compound, case, functional, A_iso(¹³C) [MHz], anisotropic ¹³C HFC A_aniso (A∥ = A_iso + 2A_aniso) [MHz], atomic spin population (Voronoi partitioning) [electrons]
4H-carborundum, "gallium-scandium pair (Ga_Si–Sc_Si), 4H polytype, charge -1, spin 1/2, on the hexagonal site of Si and the quasi-cubic site of Si, about Cs symmetry, nucleus: C with 4 Si at 1.87 to 1.90 Å, 2.82 Å from the atom with the most spin, mean of 2 alike", DD-PBE0 on HSE06 geometries, 11.6, 6.28, 0.055
aluminium nitride, "carbon-gallium pair (C_N–Ga_Al), charge 0, spin 1/2, about C1 symmetry, nucleus: C with 1 Ga at 1.93 Å and 3 Al at 1.94 to 2.04 Å, part of the defect and with the most spin", DD-PBE0 on HSE06 geometries, 22.3, 55.8, 0.614